First-principles data

At the HSE level, Li2CaCu2As2 [R-3m] shows a calculated E_gap of 0.00 eV.
According to r²SCAN, Y5Sc4Pd4 [I4/m] has a calculated E_gap of 0.00 eV.
According to HSE, Ca2PbSnCl8 [P2/m] has a calculated E_gap of 4.01 eV.
At the HSE level, Na3Mn2PaTe6 [C2/m] shows a calculated E_gap of 1.73 eV.
According to HSE, AgCu2NbSe4 [P-42m] has a calculated E_gap of 2.02 eV.
According to HSE, Ba2Mn2S5 [C2/m] has a calculated E_gap of 0.82 eV.
At the HSE level, CaBiGaB2O7 [Cmm2] shows a calculated E_gap of 4.98 eV.
According to GW (G0W0 from r²SCAN), Ho2Sn2O7 pyrochlore (remark: 4f levels left out) has a calculated E_gap of 5.14 eV.
According to HSE, La2NiGeO6 [C2/m] has a calculated E_gap of 4.80 eV.
According to HSE, Cs2SrH2Cl2 [I4/mmm] has a calculated E_gap of 4.74 eV.
According to r²SCAN, La2HgO4 [C2/m] has a calculated E_gap of 2.81 eV.
According to r²SCAN, Sr2Pd6AuGe [C2/m] has a calculated E_gap of 0.00 eV.
At the HSE level, rock salt HfC shows a calculated E_gap of 0.00 eV.
At the r²SCAN level, Sr2Ag3AuSn4 [P-4m2] shows a calculated E_gap of 0.00 eV.
At the HSE level, C4H9NO2 [C2/c] shows a calculated E_gap of 6.79 eV.
At the HSE level, Bi3InTe6 [Cmc2_1] shows a calculated E_gap of 0.71 eV.
At the HSE level, protoamphibole Mg7Si8O22F2 shows a calculated E_gap of 6.91 eV.
At the HSE level, C4H12Cu2F4N2O4 [C2/c] shows a calculated E_gap of 4.20 eV.
According to HSE, C10H9F3N2O [P2_1] has a calculated E_gap of 3.86 eV.
At the HSE level, Li3PdF6 [R-3] shows a calculated E_gap of 2.15 eV.
According to r²SCAN+rVV10, BaMg5Bi4 [P-3m1] has a calculated E_gap of 0.55 eV.
At the HSE level, SrLa2WO7 [P2_1/c] shows a calculated E_gap of 4.51 eV.
At the HSE level, Co4Ge5 [P-4c2] shows a calculated E_gap of 0.00 eV.
According to HSE, AgIn3Sn2S8 [R3m] has a calculated E_gap of 0.20 eV.
At the HSE level, BaPbCr2O8 [C2/m] shows a calculated E_gap of 3.35 eV.
According to r²SCAN+rVV10, GaH2Br5 [P1] has a calculated E_gap of 3.86 eV.
According to r²SCAN+U+rVV10, BaSn2VCl8 [P-1] has a calculated E_gap of 2.48 eV.
According to r²SCAN+rVV10, Cs2SrGeCl6 [Fm-3m] has a calculated E_gap of 4.04 eV.
At the HSE level, Na2ThTe3 [C2/m] shows a calculated E_gap of 2.28 eV.
At the HSE level, CaRuSi [P4/nmm] shows a calculated E_gap of 0.00 eV.
According to HSE, C13H11NO3S [P-1] has a calculated E_gap of 4.53 eV.
At the HSE level, CsPaI6 [R-3m] shows a calculated E_gap of 2.21 eV.